{"formula": "tetragonal CoMn₈", "sg": "I4/mmm, No. 139", "xc": "HISS", "remark": "not the ground state; doubtful", "cell volume per atom [Å^3/atom]": 10.3}